LaIn3 (space group Pm-3m), (111) surface by r²SCAN+rVV10 => work function 3.71 eV
H2N–Si(O)–NH–Si–NH2 dimers at −1% strain by VASP (PBE, half hole) => O 1s shift -1.25 eV, Si 2p shift of the right atom 1.19 eV
2H-AgCoO2 (space group P63/mmc) by r²SCAN+rVV10 => net magnetic moment 0.00 μB per atom
Ca2H3Br (space group No. 164) by DFT-r2SCAN => formation energy -1.09 eV per atom
CsBeBN2 (space group No. 69) by r²SCAN+rVV10 => formation energy -1.04 eV per atom
NiAs-type platinum monobismuthide by DFT-PBE => formation energy -0.27 eV per atom
Na2CuAg3 (space group P63/mmc) by DFT-r2SCAN => net magnetic moment 0.00 μB per atom
Y5IrPt2As2 (space group No. 63), no spin by r²SCAN+rVV10 => volume 22.9 Å³ per atom